{"compound": "Cu4Si", "space_group": "I4/m", "method": "DFT (r2SCAN)", "ħΩ_p [eV]": 7.5, "vF,rms [×10⁶ m/s]": 0.98, "Allen–Dynes logarithmically averaged phonon energy [meV]": 19, "coupling-weighted RMS phonon energy [meV]": 23, "product λ⟨ω²⟩ of electron-phonon coupling strength and mean-square phonon energy [meV²]": 140, "energy below which phonons contribute 50% of the EPC constant λ [meV]": 19}
{"compound": "Ag6Te2Se", "space_group": "C2/m, #12", "system": "holes", "method": "r²SCAN + SOC", "remark": "The undoped crystal's own electrons and holes change the coefficient by 10 μV/K or more up to 10¹⁹ per cm³ at 300 K, up to 10²⁰ at 600 K and up to 10²⁰ at 900 K, and the second set's often at heavier doping and lower temperature too. Those values, of which some even have their sign reversed, hang on the gap, and on giving electrons and holes the same relaxation time. r2SCAN usually makes a gap too narrow. HSE06 gives these bands a gap of 0.07 eV", "peak thermoelectric power factor per relaxation time at 300 K [×10¹⁰ W/(m K² s)]": 6.1, "peak thermoelectric power factor per relaxation time at 600 K [×10¹⁰ W/(m K² s)]": 20, "peak thermoelectric power factor per relaxation time at 900 K [×10¹⁰ W/(m K² s)]": 41}
{"compound": "SrAs3", "space_group": "C2/m", "method": "r²SCAN+rVV10", "remark": "without LO-TO splitting", "highest optical phonon frequency at Γ [cm^-1]": 251}
{"compound": "PdIrF6", "space_group": "R-3", "method": "DFT (r2SCAN)", "nearest-neighbour bond length d(Ir–F) [angstrom]": 1.94, "nearest-neighbour bond length d(Pd–F) [angstrom]": 2.18}
{"compound": "beta-MoO3", "space_group": "P21/c", "method": "DFT (r2SCAN)", "remark": "without LO-TO splitting", "highest optical phonon frequency at Γ [cm^-1]": 1031, "measured": "MoO3 (Pnma): highest zone-centre phonon 996 cm⁻¹ (298 K, b_u Mo-O1 stretch, infrared spectroscopy)"}
{"compound": "CuIn2AsS2", "space_group": "I-4m2", "method": "DFT (r2SCAN)", "average on-site IFC (Cu) [N/m]": 43, "average on-site IFC (In) [N/m]": 140, "average on-site IFC (As) [N/m]": 166, "average on-site IFC (S) [N/m]": 124}
{"compound": "terbium disulfide (TbS2)", "space_group": "P21/c, #14", "method": "hybrid DFT (HSE06)", "intrinsic σ/τ along the most conductive axis at 600 K [×10¹⁸ per Ω m s]": 0.00048, "intrinsic σ/τ along the most conductive axis at 900 K [×10¹⁸ per Ω m s]": 0.025, "relaxation-time-normalized conductivity at 600 K (undoped, second-highest principal value) [×10¹⁸ per Ω m s]": 0.00032, "relaxation-time-normalized conductivity at 900 K (undoped, second-highest principal value) [×10¹⁸ per Ω m s]": 0.017, "lowest principal conductivity over scattering time at 600 K without doping [×10¹⁸ per Ω m s]": 0.00011, "lowest principal conductivity over scattering time at 900 K without doping [×10¹⁸ per Ω m s]": 0.0054}
{"compound": "CoTiTeO6", "space_group": "P-31c, #163", "system": "at 300 K", "method": "r²SCAN+U", "lattice heat conductivity [W/mK]": 6.6, "isotopically pure lattice thermal conductivity [W/mK]": 6.6, "lattice thermal conductivity of a polycrystal with 100 nm grains [W/mK]": 4.5, "phononic thermal diffusivity [mm²/s]": 2.4, "constant-volume heat capacity [MJ/(m³ K)]": 2.72, "heat-capacity-weighted anharmonic phonon linewidth as a percentage of frequency": 1.9}
{"compound": "Ba2VO4", "space_group": "P21/c, #14", "method": "hybrid DFT (HSE06)", "high-frequency dielectric constant": 3.69, "optical index n": 1.92, "Δn": 0.052, "below-bandgap Fresnel reflectance": 0.100, "electronic dipole polarizability [Å³ per formula unit]": 13.7}
{"compound": "RbCO2N5", "space_group": "Cc, #9", "system": "conduction electrons", "method": "r²SCAN + SOC", "remark": "The electrons are so heavy that they may hop rather than move in bands, which the calculation assumes", "absolute Seebeck coefficient S(T = 300 K) at doping level N = 1e+18 cm⁻³ [μV/K]": -797, "absolute Seebeck coefficient S(T = 300 K) at doping level N = 1e+19 cm⁻³ [μV/K]": -599, "absolute Seebeck coefficient S(T = 300 K) at doping level N = 1e+20 cm⁻³ [μV/K]": -400, "absolute Seebeck coefficient S(T = 300 K) at doping level N = 1e+21 cm⁻³ [μV/K]": -198}
{"compound": "In3CrO6", "space_group": "R-3, #148", "system": "at 600 K", "method": "r²SCAN+U", "3rd-order/2nd-order force ratio in percent for thermal displacements with classical statistics": 21, "4ph percentage of the scattering rate of heat-carrying modes": 6, "coherence contribution to lattice thermal conductivity in percent": 9}
{"compound": "B1 holmium(III) nitride", "method": "DFT (r2SCAN)", "high-frequency dielectric constant": 10.5, "ionic dielectric constant": 91.2, "optical index n": 3.24, "Δn": 0.000, "below-bandgap Fresnel reflectance": 0.279, "electronic dipole polarizability [Å³ per formula unit]": 5.18}
{"compound": "hafnium metal (Hf)", "space_group": "P6/mmm, #191", "method": "PBEsol + SOC", "ħΩ_p [eV]": 3.7, "vF,rms [×10⁶ m/s]": 0.40, "spin-summed density of states at the Fermi energy [per eV per atom]": 0.71, "electron–phonon mass-enhancement parameter λ": 0.42, "transport EPC parameter": 0.42, "phonon energy ħω where cumulative λtr(ω) reaches λtr/2 [meV]": 11, "measured": "Hf (P63/mmc): electron–phonon coupling constant 0.34 (empirical, from tunnelling, Tc and specific heat)"}
{"compound": "YCuZnP2", "space_group": "P3m1", "method": "DFT (r2SCAN)", "largest longitudinal component of the piezoelectric stress tensor in any direction [C/m²]": 0.41, "longitudinal d_max [pC/N]": 4.7, "max. piezo charge constant d (shear mode) [pC/N]": 11.9, "hydrostatic charge coefficient dh (absolute value) [pC/N]": 0.2, "longitudinal piezoelectric g constant maximised over direction [mV m/N]": 21.2, "maximum k_t² [%]": 0.4}
{"compound": "Ag2SiS3", "space_group": "P21/c, #14", "method": "DFT (r2SCAN)", "mean phonon frequency ⟨ω⟩ for Ag atoms [cm^-1]": 65, "mean phonon frequency ⟨ω⟩ for Si atoms [cm^-1]": 381, "mean phonon frequency ⟨ω⟩ for S atoms [cm^-1]": 251}
{"compound": "MgPdO3", "space_group": "R3c", "system": "at 300 K", "method": "DFT (r2SCAN)", "upper cut-off frequency enclosing 50% of the integrated spectral thermal conductivity κ(ω) for 100 nm grains [cm^-1]": 135, "upper cut-off frequency enclosing 90% of the integrated spectral thermal conductivity κ(ω) for 100 nm grains [cm^-1]": 283}